formula & case & theory & remark & result \\
\hline
an O vacancy with added N near the interface of amorphous HfO2 on amorphous In3GaZn2O8 & 2.9 Å into the amorphous In3GaZn2O8 from interface 1 & TASK & one site in one model; the glass itself may hold the carrier; the passivant doesn't stay bonded at the defect; includes a wider rearrangement of the stack; its depth differs with its charge; the same calculation in HSE06 missed its lab check & Fermi level above the amorphous In$_{3}$GaZn$_{2}$O$_{8}$ VBM at which charge states +5 and +4 have equal formation energy 0.20 eV \\
V_O–N complex near the a-Al$_{2}$O$_{3}$/a-In$_{3}$GaZn$_{2}$O$_{8}$ interface & d$_{int}$ = 0.4 Å (in a-Al$_{2}$O$_{3}$, from interface #2) & HISS & one site in one model; a metastable level in HSE06; the defect moves or rebonds away from this site; includes a wider rearrangement of the stack; the same calculation in HSE06 missed its lab check & Fermi level above the amorphous In$_{3}$GaZn$_{2}$O$_{8}$ VBM at which charge states +4 and +3 have equal formation energy 2.22 eV; Fermi level above the amorphous In$_{3}$GaZn$_{2}$O$_{8}$ VBM at which charge states +3 and +2 have equal formation energy 1.39 eV \\